Task: estimate the PET-OMat-S (machine-learned potential) result for dirubidium tetrachlorochromate in I4/mmm.
Answer: heat of formation -1.72 eV/atom

Task: estimate the AM05 result for ZnAg2GeS2Se2 in Fmm2.
Answer: heat of formation -0.29 eV/atom